Crystal, Space group, Case, experimental value, Theory, Remark, High-frequency relative permittivity
MgO, Fm-3m, on the r2SCAN+rVV10 structure, electronic permittivity 2.94 (rocksalt), r2SCAN, -, 2.99
CdCr2S4 thiospinel, -, -, "electronic permittivity 7.84 (spinel, 79 K)", PBEsol+U, "on the crystal relaxed again in that, with a U of 2.8 eV on Cr", 9.35